First-principles data

- atomic S adsorbed on bare Co(0001), coverage 1.19 per nm²: RPBE shortest S-Co bond length between adsorbate and surface 2.21 Å